ordered CdSe0.5Te0.5 [Pmn2_1] was studied in r2SCAN+rVV10 (remark: doubtful: it includes the strain energy of another functional's geometry), where its formation energy per atom equals -0.60 eV atom⁻¹.
The (100) surface of CaScPt2Al [I-4m2] (10.4 Å film) was studied in r2SCAN+SOC, where its N(E) within ~0.2 eV of E_F equals 0.517 states/eV per atom.
The (101) surface of Ag3Cu7 [P4/mmm] (5.6 Å film) was studied in HSE06 (remark: doubtful), where its N(E) within ~0.2 eV of E_F equals 0.259 states/eV per atom.
A (10-10) slab of ordered Mg0.5Zn0.5S0.5Se0.5 [P6_3mc] (film 6.9 angstroms in thickness) was studied in HSE06, where its surface energy equals 0.50 J/m².